Computed values

Within PBE, a SnSi5(11-20) slab (P3m1) (4.0 Å layer with hydrogen surface passivation) is found to have a distance between the film's outermost nuclei other than H of 2.178 Å and a shortest distance between two atoms other than H of 2.350 Å.
Within SevenNet-0+D3(BJ) (machine-learned potential), a sheet of PtS2 (P-3m1) (3 layers) is found to have a cleavage energy of 0.62 J/m².
Within LDA, Nb2Mo2Se6TeS (P3m1) is found to have a density of states within about 0.4 eV of the Fermi level of 0.445 states/eV per atom.
Within SevenNet-l3i5 (machine-learned potential), a BaSrCuO3(010) slab (Imm2) (t_film = 8.1 Å) is found to have a surface energy of 0.68 J/m².
Within PBEsol, a perovskite BaZrS3(100) slab (t_film = 10.6 Å) is found to have an electron affinity of 4.88 eV.
A sheet of BiSbSeTe2 (P2/m) (1 layer) was studied in r2SCAN+D3(BJ), where its electron affinity equals 4.36 eV.
Within PET-OMat-S (machine-learned potential), Mn2V2O7 (C2/m) is found to have a bulk modulus of 97 GPa.
Within PBE, a 2H-Ag(0001) slab (t_film = 9.5 Å) (remark: doubtful: it includes the strain energy of another functional's geometry) is found to have a surface energy of 0.70 J/m². Measurements on Ag (Fm-3m) find a mean surface energy of 1.14 J/m².
Within optB86b-vdW, a (100) slab of low cristobalite (SiO2) (t_film = 10.2 Å) is found to have an ionization potential of 7.32 eV. As measured, SiO2 (amorphous) has an ionisation energy of 9.4 eV.
An isolated sheet of TiS3 (P2_1/m) (2 ML) was studied in LDA, where its electron affinity equals 5.35 eV.
an Al2NP(11-20) slab (R-3m) (t_film = 7.8 Å) was studied in PBEsol, where its surface energy equals 0.93 J/m².
Within RPBE, a (110)-oriented slab of NaBi (film thickness ~12 Å, {100}-oriented with respect to the parent cubic axes, Li in place of the outermost Na) is found to have a calculated band gap of 0.00 eV.